Calculations on an ordered substitutional alloy with Cr occupying 1/16 of the Mo sites in Mo (Im-3m) (neutral Mo15Cr cell of symmetry Pm-3m, in tension along [100], other stresses relaxed) with r2SCAN meta-GGA (remark: run without spin, though a magnetic state lies lower at the highest stress) yield a transverse strain along [010] at 1% tensile strain of -0.2 %, a transverse strain along [010] at 2.5% tensile strain of -0.6 %, a transverse strain along [010] at 5% tensile strain of -1.2 %, a transverse strain along [010] at 7.5% tensile strain of -1.8 %, a transverse strain along [010] at 10% tensile strain of -2.4 % and a transverse strain along [010] at 11.2% tensile strain of -2.9 %.
With r2SCAN meta-GGA, we obtain for Al on C's site in 4H-SiC (P63mc) (on the quasi-cubic site of C, net spin 1 μB at charge +4 and 2 μB at charge +3) (remark: it has rearranged away from the named sites; the spin is unsure; one charge would lose its carrier to a band) a ΔQ (+4/+3) of 6.95 amu^½ Å and a maximum ionic displacement between the +4 and +3 charge states of 1.25 Å.
Calculations on a surface Co atom (bonded to 9 Co, and to Ga of the adsorbate; level with the adsorbate-free surface's top heavy atom; one of 3 alike) beside the adsorbed product of the step GaMe3 → GaMe2* + Me* on clean Co(0001) (coverage 1.19 per nm²) with r2SCAN on r2SCAN+rVV10 geometries (remark: the product may have lower forms) yield a ground-state Bader charge of Co of -0.07 e, a Bader atomic charge q(Co) in the core-hole final state, hole charge counted of -0.15 e, a ground-state local spin moment of Co of 1.75 μ_B and a local spin moment of Co in the presence of the core hole of 0.44 μ_B.
Calculations on a single Al adatom at an A step (with a square microfacet) of Mg(0001) with transition-state theory on r2SCAN+rVV10 (remark: this method missed its lab check on barriers; the adatom is metastable, as it's lower once it enters or rearranges the surface; only a scale, as the barrier is under 3 kT) yield a single-path rate of terrace migration by hopping at 25 °C of 2e+11 s⁻¹, a single-path rate of terrace migration by hopping at 100 °C of 3.3e+11 s⁻¹, a single-path rate of terrace migration by hopping at 250 °C of 5.9e+11 s⁻¹ and a single-path rate of terrace migration by hopping at 400 °C of 8.1e+11 s⁻¹.
Calculations on a Ru atom occupying a Zr lattice site (RuZr) in m-ZrO<sub>2</sub> (charge 0, spin 1, about C1 symmetry, nucleus: O with 1 Ru at 2.06 Å and 3 Zr at 2.18 to 2.31 Å, 2.06 Å from the atom with the most spin) with r2SCAN on HSE06 geometries yield a ¹⁷O C<sub>Q</sub> of -2.70 MHz and a net spin within the atom's Voronoi cell of 0.082 electrons.
With r2SCAN+rVV10//rev-vdW-DF2, we obtain for the reaction NiCp(NO)* → Ni(Cp)* + NO* on Ni/Si-terminated NiSi(111) precovered with 7.8 Ni per nm² (1.16 nm² cell) (remark: the same calculation in rev-vdW-DF2 missed its lab check on clean surfaces' barriers) an activation energy (E<sub>a</sub>) relative to the adsorbed reactant state of 0.55 eV and a saddle-point energy with respect to the gaseous reactant of -3.28 eV.
Calculations on the sublimation 1/2 Os2(C5Me5)2H4(s) → OsC10H17(g) (molecular crystal, space group P2/c, 2 formula units per primitive cell) with r2SCAN+rVV10//rev-vdW-DF2 (remark: the same calculation in rev-vdW-DF2 missed its lab check on differences between like compounds) yield an energy of sublimation in the static-lattice approximation of 326.6 kJ/mol and a subl. enthalpy (298 K) of 320.0 kJ/mol.
With DD-r2SCAN, we obtain for B on Si's site next to C on Si's site in β-Si3N4 (P63/m) (net spin 2 μB at charge +1 and 1 μB at charge 0, in a metastable form at charge +1) (remark: such values missed their lab check) a vertical PL energy, conduction band electron captured by the defect at q = +1 of 4.89 eV and a vertical valence-band-to-defect transition energy, initial charge +1 of 2.06 eV.